formula & symmetry & theory & result \\
\hline
tetragonal AuAgMg$_{2}$Ba & I4mm, #107 & DFT (r2SCAN) & unsigned quadrupole coupling constant (QCC) of Mg 1.62 MHz; Mg NQR frequency ν$_{NQR}$ (highest line) 0.456 MHz; V$_{zz}$(Ag) -6.57 ×10²¹ V/m²; asymmetry parameter η of the Ag EFG tensor 0.00 \\
orthorhombic Sr$_{2}$LiGe$_{3}$ & Fmmm, #69 & DFT (r2SCAN) & imaginary dielectric function ε$_{2}$ (interband only) at 3 eV 16; imaginary dielectric function ε$_{2}$ (interband only) at 5 eV 6.8 \\